* substitutional Cl on Ti sites at the (131) twin boundary of C54-TiSi$_{2}$, substituting on the most open Ti site, one solute atom per 0.73 nm², with a the shortest axis and c the longest: r²SCAN (remark: not checked against measurements; the solute relaxes over 1 Å off that site) segregation energy from a substitutional site in bulk TiSi2 (negative if bound) -0.76 eV
* P substituting for Si at the coincidence interface of C54 TiSi2(001) with Ru(0001), substituting on the most compressed Si site, one solute atom per 0.79 nm², matched at 1:3 surface cells, rotated by 29.9°, Ru strained by 2% and 1.4%, with a the shortest axis and c the longest: r²SCAN (remark: not checked against measurements; an idealized interface, with no sites tried inside the Ru) segregation energy from a substitutional site in bulk TiSi2 (negative if bound) 0.37 eV
* S substituting for Ti at the coincidence interface of C54 TiSi2(001) with Si-terminated 3C-SiC(111), substituting for Ti 0.8 Å from the interface plane, one solute atom per 0.59 nm², matched at 3:7 surface cells, rotated by 10.7°, SiC strained by 1.6% and 1%, with a the shortest axis and c the longest: r²SCAN (remark: not checked against measurements; an idealized interface, with no sites tried inside the SiC; the solute relaxes over 1 Å off that site) segregation energy from a substitutional site in bulk TiSi2 (negative if bound) -2.26 eV
* S substituting for Ti at the coincidence interface of C54 TiSi2(001) with Ta-terminated WC-type TaN(0001), one solute atom per 1.38 nm², matched at 7:19 surface cells, rotated by 4.2°, TaN strained by -1.2% and -1.8%, with a the shortest axis and c the longest: PBEsol (remark: not checked against measurements; an idealized interface, with no sites tried inside the TaN; the solute relaxes over 1 Å off that site) segregation energy from a substitutional site in bulk TiSi2 (negative if bound) (most stable site) -2.76 eV
* As substituting for Si at the coincidence interface of C54 TiSi2(001) with bcc Ta(110), substituting on the most open Si site, one solute atom per 1.18 nm², matched at 6:15 surface cells, rotated by 10.7°, Ta strained by 1.6% and 0.2%, with a the shortest axis and c the longest: r²SCAN (remark: not checked against measurements; an idealized interface, with no sites tried inside the Ta) segregation energy from a substitutional site in bulk TiSi2 (negative if bound) -0.36 eV
* Sb_Si substitutional defect at the coherent heterointerface of C54 TiSi$_{2}$(001) and α-quartz SiO$_{2}$(0001) (O-terminated), substituting for Si 1.5 Å from the interface plane, one solute atom per 0.59 nm², matched at 1:1 surface cells, rotated by 0.1°, SiO2 strained by -2.9% and -3.4%, with a the shortest axis and c the longest: r²SCAN (remark: not checked against measurements; an idealized interface, with no sites tried inside the SiO2) segregation energy from a substitutional site in bulk TiSi2 (negative if bound) -0.03 eV
* Cl substituting for Si at the metastable form of the coincidence interface of C54 TiSi2(001) with N-terminated wurtzite AlN(000-1), substituting for Si 1.4 Å from the interface plane, one solute atom per 0.79 nm², matched at 4:9 surface cells, rotated by 0.1°, AlN strained by 2.5% and 1.9%, with a the shortest axis and c the longest: r²SCAN (remark: not checked against measurements; an idealized interface, with no sites tried inside the AlN; the clean interface may be only metastable; the solute relaxes over 1 Å off that site) segregation energy from a substitutional site in bulk TiSi2 (negative if bound) -0.21 eV
* Cl substituting for Ti at the coincidence interface of C54 TiSi2(001) with two sheets of graphene, substituting on the most open Ti site, one solute atom per 0.59 nm², matched at 1:4 surface cells, rotated by 0.1°, graphene strained by -2.8% and -3.4%, with a the shortest axis and c the longest: r2SCAN+rVV10 (remark: not checked against measurements; an idealized interface, with no sites tried inside the graphene; the solute relaxes over 1 Å off that site) segregation energy from a substitutional site in bulk TiSi2 (negative if bound) -4.20 eV